First-principles data

| Compound | Space group | Case | Functional | Remark | Result |
|---|---|---|---|---|---|
| amorphous Si2N2O | - | reaction Si-O + CH3OH → Si-OCH3 + H-O of one molecule with one Si-O bond, at one 1.63 Å bond picked for a low transition state, with the attacked Si bonded to 3 O and 1 N, and the leaving O to 2 Si at an angle of 122° to the bond | r2SCAN on r2SCAN+rVV10 geometries | the same calculation in r2SCAN+rVV10 missed its lab check on reaction energies; a learned potential made the glass; the attacked bond doesn't fully break | Δ_rE relative to the infinitely separated molecule and glass, negative if exoergic -0.05 eV |
| the reaction AlH(CH3)2* → AlH(CH3)* + CH3* on Al-terminated RuAl(100) precovered with 22.3 Ru per nm² | - | 1.07 nm² cell | harmonic transition-state theory on rev-vdW-DF2 | this method missed its lab check on clean surfaces' barriers; a bond is so stretched that an adsorbate may be little more than its pieces; the program warned about an electronic state; an adsorbed state may be short-lived; it may split as it lands; the layer has a lower arrangement that the search missed; the layer is metastable; further bonds break past the saddle | log10 of the forward rate coefficient in s⁻¹ at 200 °C 12.4; log10 of the forward rate coefficient in s⁻¹ at 300 °C 12.5; log10 of the forward rate coefficient in s⁻¹ at 400 °C 12.6 |
| 4H-silicon carbide | - | magnesium–magnesium defect pair (Mg_Si–Mg_Si), hexagonal and quasi-cubic Si sites, net spin 2 μB at charge 0 and 3 μB at charge -1, metastable configuration at charge -1 | HSE06 | the spin is unsure; may be a broken-symmetry spin state; such values missed their lab check | Franck–Condon energy E_FC in final charge state 0, from the ground-state geometry of initial charge state -1 0.29 eV; Huang-Rhys parameter for charge state 0, from the relaxed geometry of charge state -1 4.1; effective harmonic phonon energy of the q = 0 potential energy curve in the 0/-1 configuration coordinate diagram 59 meV; Franck–Condon energy E_FC in final charge state -1, from the ground-state geometry of initial charge state 0 0.31 eV; Huang-Rhys parameter for charge state -1, from the relaxed geometry of charge state 0 4.2; effective harmonic phonon energy of the q = -1 potential energy curve in the 0/-1 configuration coordinate diagram 63 meV |
| rutile TiO2 | P42/mnm | Al on Ti's site next to interstitial H, charge -1, spin 1/2, about C1 symmetry, nucleus: Ti with 6 O at 1.97 to 2.04 Å, with the most spin | r2SCAN on HSE06 geometries | hardly checked against measurements for such a metal; the orbital term is left out, and may be large; in a test radical the isotropic part was over 25% off the all-electron value | dipolar hyperfine constant T for ⁴⁷Ti (A∥ = a_iso + 2T) 8.40 MHz |
| isolated Si adatom on Au(111) | - | - | RPBE | not checked against measurements | adsorption energy relative to the free atom (negative = bound) -3.750 eV |
| In-Ga-O in the amorphous phase (In:Ga at. ratio 1:2) | - | In atom (bonded to 6 O; to 5 O without the defect; 3.27 Å from the defect) at an O vacancy holding one H (charge -1; as H on metal; the missing O was bonded to 1 In and 2 Ga; nearest metals Ga at 1.5 Å, In at 1.6 Å, Ga at 2.3 Å, Ga at 3.3 Å and In at 3.4 Å) | LAK on r2SCAN geometries | such values missed their lab check, which had only other elements; a learned potential made the glass; metals trap two of the electrons, and in HSE06 such forms are almost never as stable as charge +1 | ¹¹⁵In quadrupolar coupling constant C_Q -379 MHz |
| hafnon (hafnium silicate) | - | boron–yttrium defect pair (B_Si–Y_Hf), charge 0, Cs symmetry, local vibrational mode: the 3rd highest of 3, in a phonon gap | HSE06 at r2SCAN's lattice | its lab check passed, but had no case like this | ω_harm 841 cm-1 |
| a regular Al atom (as a self-trapping site) near the interface of amorphous Al2O3 on amorphous InGa3Zn2O8 | - | 1.9 Å into the amorphous Al2O3 from interface 2, at a site bonded to 4 O | HISS | one site in one model; shallow levels aren't counted | Fermi-level-independent charge state in the band gap of amorphous InGa3Zn2O8 0.00 e |